Relaxed structures from a DFT study of these cases:
- interstitial C in Al4Ca (I4/mmm)
- the rearranged defect that began as C on Ca's site in Al4Ca (I4/mmm)
- the rearranged defect that began as C on Al's site in Al4Ca (I4/mmm)
- off-center C on Al's site in Al4Ca (I4/mmm)

They can include metastable forms and reference structures, such as a clean host or a free molecule. Learned potentials proposed many of the starting structures, and made any amorphous part.

A periodic cell (Al144CCa36), relaxed in r2SCAN:
181
Lattice="-12.993 0 11.2034 0 12.993 11.2034 0 12.993 -11.2034" pbc="T T T"
Al -2.158 13.004 -8.432
Al -0.011 15.151 -8.432
Al -4.319 13.004 -6.888
Al -0.011 17.312 -6.888
Ca -2.173 10.835 -5.638
Ca -2.165 15.158 -5.622
Al -0.014 8.708 -4.355
Al -0.007 13 -4.354
Al -4.304 13.024 -4.339
Al -0.031 17.297 -4.339
Al -2.165 8.662 -2.801
Al -4.258 10.862 -2.807
Al -6.416 13.01 -2.768
Al -2.149 12.972 -2.795
Al -4.282 15.175 -2.789
Al -2.182 17.275 -2.789
Al -0.017 19.409 -2.768
Al -2.139 6.48 -1.283
Al -6.382 10.826 -1.25
Al -2.119 10.814 -1.246
Al -2.124 15.117 -1.239
Al -6.43 15.178 -1.249
Al -2.185 19.423 -1.249
Ca -4.309 8.648 0.004
Ca -8.599 13.017 0.001
Ca -4.312 17.305 0.043
Ca -8.621 17.358 0.047
Ca -4.365 21.614 0.047
Ca -0.024 21.592 0.001
Ca -4.3 12.991 0.053
Al -10.868 10.868 1.078
Al -2.138 2.138 1.201
Al -6.496 6.496 1.25
Al -2.168 6.48 1.263
Al -6.5 10.828 1.283
Al -2.144 10.833 1.311
Al -2.133 15.126 1.325
Al -10.822 15.172 1.285
Al -6.481 15.176 1.294
Al -6.508 19.501 1.296
Al -2.183 19.474 1.294
Al -2.179 23.815 1.285
Al -10.845 8.735 2.712
Al -12.961 10.845 2.733
Al -8.735 10.845 2.712
Al -10.845 12.961 2.733
Al -4.296 2.159 2.764
Al -6.483 4.337 2.778
Al -2.159 4.296 2.764
Al -8.654 6.507 2.778
Al -4.337 6.483 2.778
Al -0.004 6.485 2.788
Al -2.17 8.642 2.798
Al -6.507 8.654 2.778
Al -4.334 10.822 2.805
Al -6.493 12.999 2.797
Al -8.657 15.178 2.804
Al -4.321 15.167 2.823
Al -10.823 17.335 2.813
Al -6.49 17.337 2.824
Al -2.174 17.314 2.823
Al -8.668 19.525 2.838
Al -4.344 19.483 2.824
Al -0.006 19.486 2.797
Al -6.532 21.661 2.838
Al -2.186 21.65 2.804
Al -4.342 23.816 2.813
Al -2.092 12.975 2.89
Al -8.644 4.347 4.308
Al -4.319 4.319 4.305
Al -4.347 8.644 4.308
Al -0.005 8.648 4.317
Al -12.988 8.684 4.291
Al -8.695 8.695 4.276
Al -12.987 12.987 4.299
Al -8.684 12.988 4.291
Al -4.328 12.992 4.319
Al -8.659 17.341 4.339
Al 0.001 17.321 4.319
Al -4.348 21.652 4.339
Al -4.331 17.324 4.352
Al -8.689 21.682 4.401
Ca -10.829 6.528 5.549
Ca -6.528 10.829 5.549
Ca -6.462 2.207 5.555
Ca -6.515 6.515 5.559
Ca -2.207 6.462 5.555
Ca -10.843 10.843 5.562
Ca -2.228 10.803 5.601
Ca -10.835 15.166 5.566
Ca -6.518 15.173 5.597
Ca -10.841 19.478 5.598
Ca -6.515 19.508 5.638
Ca -2.18 19.511 5.597
Ca -6.485 23.834 5.598
Ca -2.164 15.157 5.675
Al -0.119 8.535 6.841
Al -8.703 8.703 6.84
Al -8.708 13.007 6.848
Al -4.339 4.339 6.864
Al -8.643 4.397 6.85
Al -4.397 8.643 6.85
Al -4.445 12.995 6.852
Al -8.688 17.34 6.885
Al -4.345 17.338 6.89
Al -0.002 17.438 6.852
Al -4.347 21.681 6.885
Al -8.727 21.72 6.961
Al -0.018 13.011 7.17
Al -8.554 2.274 8.403
Al -6.49 4.338 8.403
Al -10.811 4.411 8.37
Al -8.645 6.545 8.391
Al -4.338 6.49 8.403
Al -12.958 6.569 8.409
Al -6.545 8.645 8.391
Al -2.274 8.554 8.403
Al -10.848 8.679 8.396
Al -0.277 10.551 8.403
Al -12.971 10.85 8.403
Al -8.679 10.848 8.396
Al -4.411 10.811 8.37
Al -2.363 12.846 8.399
Al -10.85 12.971 8.403
Al -6.569 12.958 8.409
Al -12.972 15.141 8.409
Al -4.324 15.149 8.389
Al -8.662 15.158 8.403
Al -10.862 17.251 8.397
Al -6.514 17.306 8.403
Al -2.156 17.317 8.389
Al -8.672 19.497 8.416
Al -4.313 19.507 8.403
Al -10.974 21.458 8.406
Al -6.504 21.665 8.416
Al -8.465 23.967 8.406
Al -10.809 23.802 9.635
Al -2.1 15.093 9.844
Al -10.796 6.523 9.941
Al -6.488 6.488 9.942
Al -6.523 10.796 9.941
Al -6.48 15.132 9.92
Al -6.482 19.475 9.915
Al -10.709 2.292 9.964
Al -2.292 10.709 9.964
Al -10.82 10.82 9.956
Al -10.814 15.112 9.957
Al -10.826 19.375 9.954
Ca -8.664 21.657 11.13
Ca -12.979 4.342 11.207
Ca -12.986 8.655 11.239
Ca -8.663 8.663 11.224
Ca -12.977 12.977 11.243
Ca -8.655 12.986 11.239
Ca -4.342 12.979 11.207
Ca -8.648 17.302 11.208
Ca -4.312 17.305 11.167
Ca -12.991 17.293 11.256
Al -10.817 6.508 12.49
Al -10.833 10.833 12.506
Al -6.508 10.817 12.49
Al -10.833 15.137 12.514
Al -6.48 15.161 12.466
Al -10.828 19.493 12.486
Al -10.816 8.67 14.034
Al -8.67 10.816 14.034
Al -6.485 12.997 13.992
Al -8.642 15.163 14.001
Al -10.822 17.327 14.009
Al -12.975 10.859 14.072
Al -10.859 12.975 14.072
Al -12.975 15.085 14.093
Al -8.648 12.998 15.52
Al -12.953 12.953 15.727
Ca -10.803 15.221 16.804
Ca -10.896 10.896 17.197
Al -8.535 13.112 18.044
C -11.91 11.91 19.606
Al -10.551 13.27 19.606
Al -12.846 15.356 19.603
Ca -12.925 12.925 22.015

A periodic cell (Al144CCa36), relaxed in r2SCAN:
181
Lattice="-12.993 0 11.2034 0 12.993 11.2034 0 12.993 -11.2034" pbc="T T T"
Ca 0 13.018 -11.077
Al 0 10.821 -8.389
Al -2.185 12.972 -8.356
Al 0 15.158 -8.368
Al 0 8.662 -6.873
Al 0 12.986 -6.858
Al 0 17.331 -6.858
Al -4.348 12.972 -6.838
Ca -2.17 10.826 -5.582
Ca -2.172 15.158 -5.602
Al 0 8.666 -4.327
Al -4.334 12.984 -4.302
Al 0 12.994 -4.319
Al 0 17.323 -4.319
Al 0 6.511 -2.798
Al -2.163 8.636 -2.795
Al -4.347 10.813 -2.79
Al 0 10.828 -2.8
Al -6.509 12.986 -2.802
Al -2.162 12.986 -2.797
Al -4.374 15.158 -2.787
Al 0 15.158 -2.795
Al -2.162 17.331 -2.797
Al 0 19.489 -2.8
Al -2.159 6.457 -1.27
Al -6.518 10.828 -1.27
Al -2.171 10.812 -1.279
Al -6.599 15.158 -1.297
Al -2.186 15.158 -1.283
Al -2.171 19.505 -1.279
C 0 2.165 -1.147
Ca -4.286 4.306 -0.003
Ca -4.333 8.661 -0.008
Ca 0 8.654 -0.003
Ca -8.707 13.018 -0.003
Ca -4.348 12.999 -0.008
Ca 0 12.99 -0.009
Ca -4.348 17.318 -0.008
Ca 0 17.327 -0.009
Ca 0 21.663 -0.003
Ca 0 4.306 0.127
Al -6.483 6.493 1.273
Al -2.167 6.498 1.284
Al -10.826 10.826 1.284
Al -6.51 10.831 1.273
Al -2.175 10.821 1.264
Al -6.517 15.158 1.257
Al -2.166 15.158 1.263
Al -6.51 19.486 1.273
Al -2.175 19.495 1.264
Al -2.167 23.819 1.284
Al -2.247 2.165 1.368
Al -10.746 15.158 1.368
Al -6.483 4.325 2.796
Al -2.185 4.352 2.848
Al -8.654 6.502 2.791
Al -4.328 6.495 2.813
Al 0 6.503 2.814
Al -10.824 8.66 2.805
Al -6.496 8.662 2.798
Al -2.169 8.664 2.805
Al -8.665 10.829 2.813
Al -4.339 10.822 2.791
Al 0 10.809 2.775
Al -10.808 12.972 2.848
Al -6.51 12.999 2.796
Al -2.177 12.991 2.783
Al -4.342 15.158 2.779
Al 0 15.158 2.791
Al -10.808 17.345 2.848
Al -6.51 17.318 2.796
Al -2.177 17.326 2.783
Al -8.665 19.488 2.813
Al -4.339 19.495 2.791
Al 0 19.508 2.775
Al -6.496 21.655 2.798
Al -2.169 21.653 2.805
Al -4.328 23.822 2.813
Al -4.38 2.165 2.88
Al -8.613 15.158 2.88
Al -8.65 4.329 4.309
Al -8.656 8.661 4.332
Al -4.337 8.663 4.332
Al 0 8.662 4.331
Al -4.343 12.995 4.309
Al 0 12.972 4.292
Al -4.343 17.322 4.309
Al 0 17.345 4.292
Al -8.656 21.656 4.332
Al -4.337 21.654 4.332
Al -4.348 4.352 4.366
Al -8.645 12.972 4.366
Al -8.645 17.345 4.366
Ca -6.482 2.165 5.612
Ca -10.809 6.51 5.568
Ca -6.497 6.503 5.607
Ca -2.17 6.498 5.621
Ca -10.823 10.826 5.621
Ca -6.496 10.821 5.607
Ca -2.183 10.814 5.568
Ca -10.82 15.158 5.601
Ca -6.511 15.158 5.612
Ca -2.157 15.158 5.581
Ca -10.823 19.491 5.621
Ca -6.496 19.496 5.607
Ca -2.183 19.503 5.568
Ca -6.497 23.814 5.607
Al 0 12.933 6.83
Al 0 17.384 6.83
Al -8.65 4.314 6.852
Al -4.334 4.34 6.901
Al -8.66 8.648 6.881
Al -4.333 8.676 6.881
Al 0 8.658 6.876
Al -8.659 12.984 6.901
Al -4.343 13.01 6.852
Al -8.659 17.333 6.901
Al -4.343 17.307 6.852
Al -4.333 21.641 6.881
Al -8.66 21.669 6.881
Al 0 15.158 8.114
Al -8.822 2.165 8.42
Al -10.795 4.319 8.357
Al -6.509 4.338 8.402
Al -8.677 6.477 8.396
Al -4.347 6.511 8.413
Al -10.83 8.636 8.408
Al -6.496 8.662 8.412
Al -2.163 8.688 8.408
Al -8.646 10.813 8.413
Al -4.316 10.847 8.396
Al 0 10.813 8.405
Al -10.831 12.986 8.406
Al -6.484 12.986 8.402
Al -2.198 13.005 8.357
Al -8.619 15.158 8.416
Al -4.171 15.158 8.42
Al -10.831 17.331 8.406
Al -6.484 17.331 8.402
Al -2.198 17.312 8.357
Al -8.646 19.504 8.413
Al -4.316 19.47 8.396
Al -10.83 21.681 8.408
Al -6.496 21.655 8.412
Al -8.677 23.84 8.396
Al -10.834 6.457 9.933
Al -6.518 6.496 9.934
Al -10.822 10.812 9.924
Al -6.475 10.828 9.934
Al -2.159 10.867 9.933
Al -10.807 15.158 9.92
Al -6.394 15.158 9.906
Al -10.822 19.505 9.924
Al -6.475 19.489 9.934
Al -10.834 23.86 9.933
Al -11.047 2.165 10.011
Al -1.946 15.158 10.011
Ca -8.707 4.306 11.2
Ca -8.66 8.661 11.195
Ca -4.333 8.663 11.195
Ca -8.645 12.999 11.195
Ca -4.286 13.018 11.2
Ca -8.645 17.318 11.195
Ca -8.66 21.656 11.195
Al -10.826 6.498 12.488
Al -10.818 10.821 12.468
Al -6.483 10.831 12.476
Al -10.827 15.158 12.466
Al -6.476 15.158 12.461
Al -10.818 19.495 12.468
Al -10.824 8.664 14.008
Al -8.654 10.822 13.994
Al -10.816 12.991 13.986
Al -6.483 12.999 13.999
Al -8.651 15.158 13.982
Al -10.816 17.326 13.986
Al -8.65 12.995 15.512
Ca -10.809 10.814 16.772
Ca -10.836 15.158 16.785
Al -8.65 13.01 18.055
Al -10.795 13.005 19.561

A periodic cell (Al144CCa35), relaxed in r2SCAN:
180
Lattice="-12.993 0 11.2034 0 12.993 11.2034 0 12.993 -11.2034" pbc="T T T"
Al -2.196 13.018 -8.33
Al -4.362 13.007 -6.85
Ca -2.17 10.827 -5.572
Ca -2.138 15.132 -5.632
Al -4.346 12.993 -4.305
Al -0.021 6.52 -2.795
Al -2.172 8.686 -2.804
Al -4.344 10.821 -2.788
Al 0 10.834 -2.789
Al -6.536 13.008 -2.807
Al -2.16 13.01 -2.801
Al -4.384 15.157 -2.776
Al -0.012 15.166 -2.795
Al -2.144 17.345 -2.813
Al -2.188 6.532 -1.272
Al -6.521 10.838 -1.279
Al -2.171 10.848 -1.268
Al -6.592 15.174 -1.274
Al -2.196 15.182 -1.275
Al -2.158 19.53 -1.286
Ca -0.028 4.346 -0.055
Ca -4.295 4.323 0.011
Ca -8.699 8.71 -0.002
Ca -4.343 8.674 0.005
Ca -8.657 12.993 0.007
Ca -4.36 13.014 -0.004
Ca -8.685 17.31 0.011
Ca -4.349 17.333 -0.007
Ca 0.001 17.344 0.002
Al -10.919 15.073 0.925
Al -1.904 2.09 1.157
Al -6.501 6.501 1.283
Al -2.168 6.489 1.277
Al -6.515 10.827 1.268
Al -2.161 10.838 1.278
Al -10.87 10.925 1.267
Al -6.569 15.171 1.285
Al -2.183 15.181 1.274
Al -6.492 19.512 1.263
Al -2.156 19.531 1.265
Al -2.091 23.922 1.291
Al -8.812 15.118 2.731
Al -10.783 17.231 2.742
Al -4.181 2.137 2.75
Al -6.521 4.334 2.827
Al -2.189 4.276 2.767
Al -8.666 6.48 2.818
Al -4.326 6.467 2.807
Al -10.826 8.72 2.788
Al -6.503 8.668 2.804
Al -2.168 8.658 2.796
Al -12.968 10.796 2.839
Al -8.688 10.819 2.799
Al -4.342 10.805 2.788
Al -10.762 13.028 2.838
Al -6.497 12.996 2.79
Al -2.155 13.011 2.801
Al -4.364 15.158 2.792
Al -6.494 17.339 2.79
Al -2.16 17.353 2.793
Al -8.663 19.464 2.788
Al -4.327 19.508 2.789
Al -6.49 21.674 2.791
Al -2.156 21.707 2.792
Al -4.291 23.838 2.799
Al -12.805 15.068 2.895
Al -4.333 4.275 4.319
Al -12.986 8.638 4.343
Al -4.332 8.64 4.331
Al -8.666 8.655 4.335
Al -8.626 12.984 4.348
Al -4.33 12.973 4.303
Al -12.98 17.292 4.273
Al -8.658 17.275 4.306
Al -4.33 17.335 4.306
Al 0 17.325 4.323
Al -8.66 21.64 4.314
Al -4.33 21.671 4.325
Al -8.684 4.311 4.363
Al -12.97 12.938 4.361
Ca -10.815 6.493 5.628
Ca -6.494 6.472 5.606
Ca -2.164 6.474 5.588
Ca -10.798 10.816 5.64
Ca -6.488 10.799 5.602
Ca -2.15 10.827 5.565
Ca -10.798 15.13 5.553
Ca -6.474 15.15 5.579
Ca -2.166 15.163 5.633
Ca -10.813 19.467 5.577
Ca -6.506 19.488 5.578
Ca -2.176 19.499 5.571
Ca -6.515 23.825 5.608
Ca -6.536 2.149 5.655
Al -4.329 12.945 6.838
Al -12.975 17.299 6.84
Al -4.347 17.344 6.845
Al -8.72 4.275 6.933
Al -4.32 4.308 6.872
Al -8.642 8.648 6.885
Al -12.984 8.669 6.885
Al -4.294 8.67 6.883
Al -12.971 12.997 6.895
Al -8.629 12.984 6.891
Al -8.653 17.312 6.861
Al -8.672 21.646 6.864
Al -4.342 21.653 6.871
Al -2.15 13.032 8.341
Al -4.41 15.143 8.311
Al -0.025 15.21 8.348
Al -2.175 17.407 8.341
Al -6.498 4.339 8.395
Al -8.664 6.482 8.402
Al -4.321 6.491 8.391
Al -10.813 8.63 8.416
Al -6.467 8.682 8.404
Al -2.141 8.743 8.437
Al -8.632 10.817 8.416
Al -4.253 10.835 8.442
Al -10.802 13.001 8.413
Al -6.47 13.015 8.407
Al -8.657 15.159 8.408
Al -10.822 17.344 8.394
Al -6.5 17.335 8.399
Al -12.99 19.469 8.379
Al -8.666 19.483 8.389
Al -4.347 19.493 8.399
Al -10.82 21.732 8.422
Al -6.512 21.665 8.398
Al -8.709 23.804 8.42
Al -10.872 4.114 8.532
Al -8.863 2.157 8.552
Al -2.283 15.228 9.81
Al -10.835 6.411 9.907
Al -6.49 6.512 9.921
Al -10.814 10.814 9.928
Al -6.456 10.85 9.936
Al -10.832 15.178 9.931
Al -6.491 15.18 9.947
Al -10.832 19.536 9.917
Al -6.511 19.504 9.936
Al -10.906 23.99 9.93
Al -2.035 10.977 9.965
Al -0.03 13.693 10.601
Ca -12.981 8.654 11.2
Ca -8.657 8.659 11.201
Ca -4.286 8.719 11.202
Ca -12.988 13.009 11.208
Ca -8.646 13.01 11.207
Ca -4.277 13.037 11.203
Ca -8.656 17.335 11.204
Ca -12.98 21.701 11.201
C -12.903 1.956 12.123
Al -10.825 6.463 12.465
Al -10.809 10.828 12.479
Al -6.471 10.858 12.485
Al -10.804 15.181 12.482
Al -6.413 15.17 12.501
Al -10.82 19.532 12.472
Al -12.985 6.492 13.989
Al -10.825 8.642 13.987
Al -12.98 10.829 14.006
Al -8.647 10.845 14.018
Al -10.815 13.005 14.003
Al -6.523 13.01 14.034
Al -8.63 15.148 14.013
Al -12.991 15.163 13.997
Al -10.826 17.354 14.003
Al -12.985 19.489 14
Al -12.989 8.651 15.523
Al -12.982 12.999 15.528
Al -8.687 12.998 15.586
Ca -10.829 10.815 16.812
Ca -10.853 15.167 16.839
Al -12.982 8.648 18.071
Al -12.938 13.016 18.068
Al -12.954 17.371 18.072
Al -8.783 13.017 18.164
Al -12.981 10.841 19.552
Al -10.968 13.331 19.871

A periodic cell (Al144CCa35), relaxed in r2SCAN:
180
Lattice="-12.993 0 11.2034 0 12.993 11.2034 0 12.993 -11.2034" pbc="T T T"
Al -2.265 13.06 -8.283
Al 0 14.918 -8.285
Al 0 12.294 -7.178
Al 0 9.204 -7.056
Al 0 17.2 -6.897
Al -4.408 12.909 -6.809
Ca -2.186 15.107 -5.607
Ca -2.276 10.817 -5.496
Al 0 8.708 -4.451
Al 0 12.918 -4.531
Al -4.355 12.973 -4.27
Al 0 17.267 -4.34
Al -2.098 12.982 -2.851
Al 0 15.056 -2.87
Al 0 6.563 -2.846
Al -2.132 8.657 -2.824
Al -4.396 10.795 -2.763
Al 0 10.839 -2.819
Al -6.537 12.986 -2.777
Al -4.386 15.155 -2.777
Al -2.157 17.339 -2.804
Al 0 19.446 -2.813
Al -2.144 6.489 -1.282
Al -2.185 10.829 -1.29
Al -6.611 15.167 -1.284
Al -2.17 15.152 -1.309
Al -2.163 19.522 -1.272
Al -6.578 10.833 -1.243
C 0 1.974 -1.051
Ca -4.28 4.326 0.003
Ca -4.358 8.684 -0.003
Ca 0 8.691 -0.019
Ca -8.769 13.01 0.036
Ca -4.375 12.997 -0.012
Ca 0 12.986 -0.023
Ca -4.336 17.331 -0.002
Ca 0 17.336 -0.008
Ca 0 21.591 -0.027
Ca -4.251 21.706 0.004
Ca 0 4.31 0.096
Al 0 0.634 0.43
Al -2.162 15.175 1.246
Al -6.505 6.513 1.286
Al -2.161 6.534 1.271
Al -6.633 10.84 1.31
Al -2.198 10.842 1.263
Al -6.516 15.177 1.265
Al -6.488 19.506 1.286
Al -2.142 19.532 1.291
Al -2.247 2.196 1.403
Al -11.599 11.093 1.431
Al -10.746 15.189 1.403
Al -1.394 24.086 1.431
Al -10.816 8.758 2.743
Al -8.9 10.847 2.719
Al -2.177 21.751 2.743
Al -4.093 23.84 2.719
Al -6.504 4.336 2.808
Al -2.197 4.396 2.834
Al 0 6.442 2.82
Al -8.675 6.51 2.816
Al -4.329 6.489 2.812
Al -6.495 8.67 2.827
Al -2.173 8.681 2.803
Al -4.384 10.809 2.781
Al 0 10.794 2.773
Al -6.486 13.018 2.806
Al -2.175 13.014 2.773
Al -4.331 15.154 2.784
Al 0 15.192 2.792
Al -6.489 17.329 2.808
Al -2.164 17.34 2.781
Al -10.796 17.388 2.834
Al -8.664 19.481 2.812
Al -4.318 19.502 2.816
Al -6.498 21.663 2.827
Al -4.4 2.13 2.903
Al -10.728 13.06 2.921
Al -8.593 15.123 2.903
Al 0 19.672 2.879
Al -8.672 4.325 4.328
Al -4.323 8.65 4.349
Al 0 8.615 4.322
Al -8.67 8.702 4.322
Al -4.325 12.977 4.314
Al 0 12.985 4.269
Al -4.321 17.318 4.328
Al 0 17.399 4.307
Al -8.67 21.643 4.349
Al -4.323 21.695 4.322
Al -4.355 4.329 4.362
Al -8.585 12.909 4.395
Al -8.638 17.322 4.362
Ca -6.502 2.155 5.631
Ca -10.837 6.542 5.572
Ca -6.499 6.496 5.623
Ca -2.16 6.461 5.618
Ca -6.466 10.791 5.627
Ca -2.155 10.801 5.566
Ca -10.807 15.107 5.596
Ca -6.491 15.148 5.631
Ca -2.148 15.145 5.593
Ca -10.833 19.454 5.618
Ca -6.494 19.489 5.623
Ca -2.156 19.535 5.572
Ca -6.527 23.784 5.627
Ca -10.717 10.817 5.708
Al 0 12.937 6.797
Al -8.672 4.298 6.878
Al -4.336 4.33 6.901
Al -8.645 8.631 6.889
Al 0 8.619 6.872
Al -4.291 8.683 6.908
Al -8.638 12.973 6.934
Al -4.331 12.965 6.856
Al -8.657 17.323 6.901
Al -4.321 17.291 6.878
Al 0 17.348 6.876
Al -4.348 21.624 6.889
Al -8.702 21.676 6.908
Al 0 15.1 8.187
Al 0 10.807 8.346
Al -2.182 12.973 8.342
Al -8.825 2.128 8.424
Al -10.807 4.293 8.411
Al -6.509 4.345 8.411
Al -8.671 6.471 8.415
Al -4.331 6.504 8.418
Al -10.861 8.657 8.38
Al -6.47 8.676 8.423
Al -8.597 10.795 8.44
Al -10.895 12.982 8.352
Al -6.456 12.986 8.426
Al -4.168 15.121 8.424
Al -8.607 15.155 8.426
Al -10.836 17.339 8.4
Al -6.484 17.338 8.411
Al -2.186 17.286 8.411
Al -8.662 19.497 8.418
Al -4.322 19.464 8.415
Al -6.523 21.669 8.423
Al -2.133 8.767 8.469
Al -4.202 10.843 8.475
Al -10.86 21.76 8.469
Al -8.791 23.836 8.475
Al -10.849 6.489 9.922
Al -6.499 6.513 9.945
Al -10.808 10.829 9.914
Al -10.823 15.152 9.894
Al -6.382 15.167 9.92
Al -10.83 19.522 9.931
Al -6.494 19.506 9.945
Al -11.019 2.105 10.039
Al -6.415 10.833 9.96
Al -1.974 15.098 10.039
Al -2.002 10.97 10.073
Al -10.991 23.963 10.073
Ca -8.713 4.326 11.206
Ca -8.635 8.684 11.201
Ca -8.618 12.997 11.191
Ca -4.224 13.01 11.239
Ca -8.657 17.331 11.201
Ca -8.742 21.706 11.208
Al -10.831 15.175 12.449
Al -10.832 6.534 12.474
Al -10.795 10.842 12.466
Al -6.36 10.84 12.514
Al -6.477 15.177 12.469
Al -10.851 19.532 12.495
Al -10.82 8.681 14.006
Al -8.609 10.809 13.985
Al -10.818 13.014 13.976
Al -6.507 13.018 14.009
Al -8.662 15.154 13.988
Al -10.829 17.34 13.985
Al -8.668 12.977 15.517
Ca -10.838 10.801 16.769
Ca -10.845 15.145 16.797
Al -8.662 12.965 18.06
Al -10.811 12.973 19.545

A periodic cell (Al144CCa35), relaxed in r2SCAN:
180
Lattice="-12.993 0 11.2034 0 12.993 11.2034 0 12.993 -11.2034" pbc="T T T"
Al -2.138 12.993 -8.361
Al -0.026 10.837 -8.32
Al -0.026 15.149 -8.32
Al -4.313 12.993 -6.868
Al -0.021 8.655 -6.829
Al -0.007 12.993 -6.795
Al -0.021 17.331 -6.829
Ca -2.165 10.825 -5.554
Ca -2.165 15.161 -5.554
Al -0.004 8.649 -4.294
Al -4.35 12.993 -4.319
Al -0.002 12.993 -4.274
Al -0.004 17.337 -4.294
Al -0.016 6.472 -2.799
Al -2.178 8.632 -2.782
Al -4.388 10.827 -2.784
Al -0.017 10.815 -2.781
Al -6.514 12.993 -2.792
Al -2.19 12.993 -2.785
Al -4.388 15.158 -2.784
Al -0.017 15.171 -2.781
Al -2.178 17.353 -2.782
Al -0.016 19.514 -2.799
Al -2.17 6.457 -1.265
Al -6.571 10.834 -1.259
Al -2.201 10.814 -1.276
C -10.527 12.993 -1.28
Al -6.571 15.152 -1.259
Al -2.201 15.172 -1.276
Al -2.17 19.529 -1.265
Ca -8.713 8.729 0.009
Ca -4.338 8.656 -0.006
Ca -4.352 12.993 0.006
Ca -0.003 12.993 -0.011
Ca -8.713 17.256 0.009
Ca -4.338 17.33 -0.006
Ca -8.68 12.993 0.226
Al -2.111 2.112 1.275
Al -6.499 6.506 1.274
Al -2.159 6.465 1.277
Al -6.504 10.818 1.296
Al -2.178 10.81 1.265
Al -6.504 15.168 1.296
Al -2.178 15.176 1.265
Al -6.499 19.48 1.274
Al -2.159 19.521 1.277
Al -2.111 23.874 1.275
Al -10.874 10.784 1.386
Al -10.874 15.202 1.386
Al -4.297 2.171 2.795
Al -6.479 4.336 2.792
Al -2.164 4.295 2.806
Al -8.671 6.517 2.795
Al -4.328 6.484 2.799
Al -2.17 8.642 2.791
Al -6.506 8.657 2.82
Al -4.334 10.818 2.807
Al 0.001 10.801 2.769
Al -6.495 12.993 2.822
Al -2.193 12.993 2.764
Al -4.334 15.168 2.807
Al 0.001 15.185 2.769
Al -6.506 17.329 2.82
Al -2.17 17.344 2.791
Al -8.671 19.469 2.795
Al -4.328 19.502 2.799
Al -6.479 21.65 2.792
Al -2.164 21.691 2.806
Al -4.297 23.815 2.795
Al -10.824 8.627 2.883
Al -8.665 10.795 2.852
Al -10.864 12.993 2.863
Al -8.665 15.191 2.852
Al -10.824 17.359 2.883
Al -8.656 4.349 4.309
Al -4.324 4.331 4.34
Al -4.332 8.646 4.33
Al -8.668 12.993 4.348
Al -4.336 12.993 4.327
Al -0.013 12.993 4.253
Al -4.332 17.34 4.33
Al -8.656 21.637 4.309
Al -4.324 21.655 4.34
Al -8.644 8.641 4.379
Al -8.644 17.345 4.379
Ca -2.18 10.808 5.548
Ca -2.18 15.178 5.548
Ca -6.478 2.184 5.559
Ca -10.82 6.506 5.619
Ca -6.488 6.493 5.609
Ca -2.166 6.499 5.61
Ca -10.826 10.82 5.627
Ca -6.496 10.82 5.622
Ca -10.826 15.166 5.627
Ca -6.496 15.165 5.622
Ca -10.82 19.48 5.619
Ca -6.488 19.493 5.609
Ca -2.166 19.487 5.61
Ca -6.478 23.802 5.559
Al -0.078 12.993 6.778
Al -8.674 4.321 6.853
Al -4.343 4.336 6.888
Al -8.645 8.652 6.912
Al -4.308 8.659 6.875
Al -8.654 12.993 6.888
Al -4.338 12.993 6.869
Al -8.645 17.334 6.912
Al -4.308 17.327 6.875
Al -8.674 21.665 6.853
Al -4.343 21.65 6.888
Al 0.001 10.825 8.323
Al 0.001 15.161 8.323
Al -8.721 2.158 8.383
Al -10.813 4.099 8.44
Al -6.523 4.306 8.397
Al -8.657 6.465 8.4
Al -4.334 6.502 8.415
Al -10.822 8.594 8.425
Al -6.469 8.642 8.413
Al -2.145 8.706 8.403
Al -8.648 10.83 8.41
Al -4.281 10.826 8.41
Al -10.813 12.993 8.424
Al -6.49 12.993 8.405
Al -2.178 12.993 8.371
Al -8.648 15.156 8.41
Al -4.281 15.16 8.41
Al -6.469 17.344 8.413
Al -2.145 17.28 8.403
Al -10.822 17.392 8.425
Al -8.657 19.521 8.4
Al -4.334 19.484 8.415
Al -6.523 21.68 8.397
Al -10.813 21.887 8.44
Al -8.721 23.828 8.383
Al -10.834 6.356 9.9
Al -6.501 6.469 9.935
Al -10.825 10.794 9.919
Al -6.466 10.818 9.921
Al -2.086 10.883 9.935
Al -2.086 15.103 9.935
Al -10.825 15.192 9.919
Al -6.466 15.168 9.921
Al -6.501 19.517 9.935
Al -10.834 19.63 9.9
Al -10.944 1.866 10.057
Al -10.944 24.12 10.057
Ca -12.978 4.274 11.209
Ca -12.988 8.636 11.194
Ca -8.665 8.637 11.189
Ca -4.307 8.68 11.196
Ca -8.651 12.993 11.196
Ca -4.308 12.993 11.195
Ca -12.988 17.35 11.194
Ca -8.665 17.349 11.189
Ca -4.307 17.305 11.196
Ca -12.978 21.712 11.209
Al -10.829 6.462 12.457
Al -10.818 10.817 12.462
Al -6.466 10.816 12.463
Al -10.818 15.169 12.462
Al -6.466 15.17 12.463
Al -10.829 19.524 12.457
Al -12.982 6.47 14.004
Al -10.82 8.639 13.978
Al -8.642 10.804 13.973
Al -10.809 12.993 13.975
Al -6.444 12.993 13.963
Al -8.642 15.182 13.973
Al -10.82 17.347 13.978
Al -12.982 19.516 14.004
Al -12.985 8.643 15.512
Al -8.611 12.993 15.465
Al -12.985 17.343 15.512
Ca -10.814 10.837 16.746
Ca -10.814 15.149 16.746
Al -8.61 12.993 17.994
Al -12.961 8.661 18.059
Al -12.961 17.324 18.059
Al -10.851 12.993 19.238
